Computed values

According to PBE, zinc cadmium tin oxide (ZnCdSn4O6) (space group Cm, no. 8) (+0.75% biaxial strain in the (010) plane) has an electron band mass of 0.80 m₀.